Calculated properties

Formula	Space group	Method	Remark	top zone-centre optical mode [1/cm]
TiSiC2	P3m1	PET-OMAD-S (machine-learned potential)	without LO-TO splitting	826